Ca₂PtTe (Fm-3m, no. 225) by r2SCAN meta-GGA => formation enthalpy -1.2 eV per atom
AlO₄ScZn (R3m, no. 160) by r2SCAN meta-GGA => formation enthalpy -3.0 eV per atom
AgC₂O₂ (C2/m, no. 12) by HSE06 hybrid DFT => calculated band gap 2.3 eV
GdHS2 (P21/m) by r2SCAN meta-GGA => mass density 4.68 g/cm³, formation energy ΔE_cp relative to the most competing phases -2 meV per atom, cohesive energy of the solid 4.60 eV per atom
Bi₂MgNi₂Zr (I-42d, no. 122) by r²SCAN+rVV10 => formation enthalpy -0.4 eV per atom
O₄TiZr (Pca2₁, no. 29) by r2SCAN meta-GGA => mass density 5.15 g/cm³, formation energy ΔE_cp relative to the most competing phases 8 meV per atom, cohesive energy of the solid 7.15 eV per atom; vs experimental value: O4TiZr (orthorhombic, Pbcn): density 5.15 g/cm³ (theoretical density from unit cell)
IrLuSn (P-62m, no. 189) by r²SCAN+rVV10 => flat-surface solar absorptance 51 %, Q_LSP (−ε′/ε″) at 633 nm 0.00, spectral reflectance at 633 nm 35 %, reflectance contrast between polarisations at 633 nm 4 points
AuCaMg₂ (Pnma, no. 62) by r²SCAN, for the best-conducting or the mean polarisation (remark: above a zero of ε1 at 4.70 eV that is too damped to count) => first plasmon energy E_p (best-conducting or mean polarisation) 10.27 eV
LiRhSSe (P3m1, no. 156), carriers: holes by a model fitted to full electron-phonon transport (PBEsol, on bands fitted to HSE06's, with spin-orbit coupling) => optimal orientation-averaged p-type S²σ from a model fitted to full e-ph matrix elements 20 μW/(cm K²)
Rh₉Ti (P4/m, no. 83) by PBEsol, quasi-harmonic to first order => direction-averaged linear CTE at room temperature from PBEsol 8.3 ppm/°C, average linear thermal expansion coefficient from 300 to 1000 K calculated with PBEsol 8.9 ppm/°C, thermodynamic Gruneisen parameter γ_th from PBEsol at room temperature 2.31, PBEsol thermal pressure coefficient at room temperature 6.80 MPa/K
HgO₄Te (P2/c, no. 13) by r²SCAN+rVV10 with independent particles and HSE06's gap, at long wavelengths => Δn(ω→0) in the IPA 0.130, n(0) (IPA) 2.06
sulvanite Cu₃S₄V (P-43m, no. 215) by r²SCAN+rVV10 => lowest zone-center optical phonon frequency 92 1/cm, highest optical phonon frequency for q → 0 including the nonanalytic term 459 1/cm